Formula  Symmetry  Case  Method  Remark  Result
MgCu2Se2  -  (11-20)-cut slab, ~8 Å thick, indexed on the ordered crystal's axes  LDA  -  electron affinity 4.40 eV
(0001) Zn2Al3 surface  P-3m1  11.5 Å slab  rMS-RPBEl  doubtful: it includes the strain energy of another functional's geometry  surface energy 0.73 J/m²
La4Pd3Ag  Pmm2  Co substituting for Pd (site 1 of 3), 1 in 12  N12  -  density of states within about 0.4 eV of the Fermi level 0.989 states/eV per atom
Cs4Co2SeS3F2  Cm  -  r2SCAN+rVV10  doubtful: it includes the strain energy of another functional's geometry  energy of formation -1.43 eV per atom
(110) LiAlO2 surface  I41/amd  9.6 Å slab  HSE06  -  calculated band gap 5.20 eV
YNbO4  P2/c  neutral O interstitial, 24-atom cell, from the pure elements  r2SCAN+rVV10  -  defect formation energy 1.29 eV
(100) Ru5Pt4 surface  I4/mmm  8.1 Å slab  HISS  doubtful: it includes the strain energy of another functional's geometry  surface energy 3.03 J/m²
Sc2Au3Ag  P4mm  -  PET-OMAD-S (machine-learned potential)  -  shear modulus (Hill average) 48.50 GPa; Young's modulus (Hill average) 128.3 GPa; elastic constant C11 145.8 GPa; elastic constant C12 117.0 GPa; elastic constant C13 84.27 GPa; elastic constant C33 227.3 GPa
(11-20) Ta2NbVN4 surface  P-6m2  5.8 Å slab  PBEsol  -  largest spin moment on one atom 0.607 μB
MgAcReO6  P312  -  SevenNet-0 (machine-learned potential)  -  volume 14.6 Å³ per atom
LaZrNi2Ge2  P-3m1  V_{Ge}^{×}, supercell size: 24 atoms, reference: pure elements  PBEsol  -  defect formation energy 3.23 eV
(110) V2MoMn surface  F-43m  10.4 Å slab  WC  doubtful: it includes the strain energy of another functional's geometry  surface energy 3.26 J/m²
Ba4MnCuSi6  Fmm2  -  MS1  not the ground state  net moment 0.35 μB per atom
BeCd3O4  Pmn21  In_{Cd} (site 2 of 2), on 1 of 12 sublattice sites  r2SCAN  -  lattice constant a 6.711 Å; lattice constant b 5.814 Å; lattice constant c 5.413 Å; mean distance from the doped site to its 4 nearest neighbours 2.087 Å; change in volume per atom 0.192 %
MnFe6Ni7  P4/mmm  Au_{Ni} (site 2 of 4), 14.3% Au doping  PBEsol  -  lattice constant a 2.528 Å; lattice constant c 24.93 Å; mean distance from the doped site to its 12 nearest neighbours 2.689 Å; change in volume per atom 6.489 %
ordered Mg0.2Hg0.6Zn0.2Te  Cm  V_{Hg}^{×} (site 1 of 3), 30 atoms/cell  HSE06  -  calculated widest gap near the Fermi level 0.768 eV; calculated gap between filled and empty levels 0.000 eV
Ca2Ru2BC  P4mm  -  r2SCAN  -  elastic Debye temperature 328.8 K
Mn4SnSb3  P-6m2  Sb_{Mn}^{×} (next to 2 Mn, 3 Sb and 3 Sn), 32 atoms/cell  PBEsol  -  mean outward shift of the defect site's first shell of neighbours 0.179 Å; largest shift of a host atom 0.250 Å
CuZn2P2O8  P-1  Mg_{Zn}, on 1 of 4 sublattice sites  HSE06  -  calculated gap between filled and empty levels 3.983 eV; net spin moment of the cell 2 μB; largest spin moment on one atom 0.776 μB
AlAsSe3  C2/m  I_{Se} (next to 2 Al and 1 As), on 1 of 18 sublattice sites  rVV10  doubtful: it relaxed to a cell whose proportions differ from the given one's by over 8%  substitution energy 0.18 eV
MgAgCu  P4/nmm  (100) surface, 7.6 Å film  TASK  -  work function 3.49 eV
(101) Zr5MnSb2 surface  I4/mcm  12.2 Å slab  MS-PBEl  doubtful: it includes the strain energy of another functional's geometry  surface energy 1.60 J/m²
Ca3Cu2Zn2Sb4  P-3m1  Ga substituting for Zn, 1 in 6  PBEsol  -  substitution energy 0.55 eV
EuRh2Ge2  I4/mmm  (100) surface, 4.1 Å film  r2SCAN  -  work function 4.07 eV